DFT results

ZnS (P3m1), Fe substituting for Zn (site 1 of 8), 1 in 24 by DFT-PBEsol → net spin moment of the cell 4 μB, largest spin moment on one atom 3.154 μB
Hg₂In₂Sr (I4/mmm, No. 139) by DFT (r2SCAN) → volume 27.3 Å³ per atom
Ca₂GaP₃Pt₇ (F222, No. 22) by hybrid DFT (HSE06) → density of states within about 0.4 eV of the Fermi level 0.251 states/eV per atom
La3AlS6 (R3) by OFR2 → electron effective mass 1.05 electron masses
Ga3PAs2 (Cc), (010) surface, 5.9 Å film by hybrid DFT (HSE06) → ionization energy 5.51 eV
HfOTi₂ (Cmmm, No. 65) by r²SCAN+D3(BJ) → volume 14.3 Å³ per atom
Nb₃Ru (Pm3̄n, No. 223), vanadium-on-Nb substitution, 1 in 24 by PET-OMAD-S (machine-learned potential) → substitution energy 0.14 eV
ordered Cs₁.₅Na₁.₅As (R3̄m, No. 166), neutral Na vacancy, 32-atom cell by DFT-PBEsol → calculated gap between filled and empty levels 0.000 eV
Pd₂Sr₂Zn₃ (C2/m, No. 12), neutral B in an interstitial position, 28-atom cell, from the pure elements by hybrid DFT (HSE06) (remark: doubtful: it includes the strain energy of another functional's geometry) → formation energy 1.91 eV
AsHfPZr (R3m, No. 160) by DFT (r2SCAN) → lattice constant a 3.701 Å, lattice constant c 19.29 Å, density 8.175 g/cm³, mean distance to the nearest neighbour 2.616 Å, shortest distance between two atoms 2.557 Å
YS2 (C2/m) by N12-SX → calculated widest gap near the Fermi level 3.006 eV, calculated gap between filled and empty levels 3.006 eV
AlC₂HfNb₂ (P6₃/mmc, No. 194), Cr-on-Nb substitution, 8.33% Cr by PBEsol+DMFT → largest lasting moment of a d shell in the paramagnet 1.831 μB, largest instantaneous moment of a d shell 2.579 μB